DFT results

Compound & Symmetry & System & Functional & Remark & Result \\
\hline
non-crystalline SnO$_2$ & - & reaction Sn-O + H2 → Sn-H + H-O of one molecule with one Sn-O bond, breaking one 2.05 Å bond, chosen for its low saddle-point energy, between an attacked Sn with 5 O ligands and a leaving O linking 3 Sn at 102° and 131° to the bond & r2SCAN+rVV10 & a learned potential made the glass; other bonds change too & zero-point correction to the energy of the molecule beside the bond before it reacts (relative to the free gas and the empty glass) 0.17 eV \\
S/Cu(100) with 3.9 S atoms nm⁻² adsorbed on the originally clean surface & - & 1.01 nm² surface cell & r2SCAN+rVV10 & - & mean Bader charge before the modification (surface Cu bonded to 1 S of the added atoms) -0.02 e; mean Bader charge after the modification (surface Cu bonded to 1 S of the added atoms) 0.16 e; mean length of the intact back bonds to Cu before the modification (surface Cu bonded to 1 S of the added atoms) 2.499 Å; mean length of the intact back bonds to Cu after the modification (surface Cu bonded to 1 S of the added atoms) 2.518 Å \\
Mg$_3$CdTe$_4$ & P$\bar{4}$3m & titanium substituting for cadmium, ordered alloy & hybrid DFT (HSE06) & spin-orbit coupling matters here, and is left out; less sure for a partly filled d or f shell; a charge may not be stable; the host's gap may be too narrow; this method missed its lab check & transition level above valence band (+2/+1) 0.05 eV; transition level below conduction band (+2/+1) 2.70 eV \\
α-cristobalite SiO2(101) with 4.9 single silanols per nm², then modified (added HCl: 2.5 per nm²) & - & recoil ejection of H3O from the surface, kick along the outward normal to the group H3O as a whole, which has no covalent bonds to the surface and whose O lies 0.99 Å below the highest atom, 1.63 nm² cell at 0 K, one trajectory after a recoil of 1.678 eV, the departing fragment being the kicked atoms with any ligands that hung on them, less any that have broken away & r2SCAN molecular dynamics & may be off, as the trajectory didn't conserve energy well & kinetic energy of the departing fragment along the normal (at 119.89 fs) 0.39 eV; kinetic energy of the departing fragment along the normal (at 146.65 fs) 0.28 eV; kinetic energy of the departing fragment along the normal (at 179.56 fs) 0.19 eV; kinetic energy of the departing fragment along the normal (at 223.36 fs) 0.10 eV \\
beta-silicon nitride & - & complex of hafnium substituting for silicon and germanium substituting for silicon, spin magnetic moments of 1 and 0 μB in charge states -1 and -2, respectively, metastable in charge state -2 & DD-r2SCAN & one charge is never the lowest (negative U); such values missed their lab check & relaxation energy (charge -1, from the geometry of charge -2) 1.65 eV; Huang Rhys factor (charge -1, from the geometry of charge -2) 31; effective phonon energy (charge -1, along the -1/-2 configuration coordinate) 48 meV; relaxation energy (charge -2, from the geometry of charge -1) 1.27 eV; Huang Rhys factor (charge -2, from the geometry of charge -1) 22; effective phonon energy (charge -2, along the -1/-2 configuration coordinate) 52 meV \\
regular Si-Ge bond near the interface of SiO2 on Ge(001) & - & 0.2 Å into the amorphous SiO2 from interface 2, total charge 0, reaction: Si-Ge + HF → Si-F + H-Ge & HISS & one path at one site in one model; an end point may not be fully relaxed; not checked against measurements & energy of the final state relative to the neutral site alone and HF in the gas -0.49 eV \\
Se on S's site beside a vacancy of S across the layer in free-standing monolayer 2H-WS$_2$ & - & - & hybrid DFT (HSE06) & - & most stable charge with Fermi level in mid gap 0.00 e; highest stable charge 0.00 e; lowest stable charge -1 e \\
amorphous 1:2:1 indium-gallium-zinc oxide & - & O atom (neighbours Ga at 1.84 Å (which has 4 O), Zn at 2.00 Å (4 O), In at 2.07 Å (6 O)), quenched sample no. 6, free of defects, convolved with a 1 eV broadening function, energies calibrated on the observed peak of ZnO & r2SCAN with half a core hole & not checked against measurements; a learned potential made the glass & peak cross-section of the O K-edge absorption (1st of 5 peaks) 1.04 Mb; peak cross-section of the O K-edge absorption (2nd of 5 peaks) 0.96 Mb; peak cross-section of the O K-edge absorption (3rd of 5 peaks) 0.74 Mb; peak cross-section of the O K-edge absorption (4th of 5 peaks) 0.78 Mb; peak cross-section of the O K-edge absorption (5th of 5 peaks) 0.45 Mb \\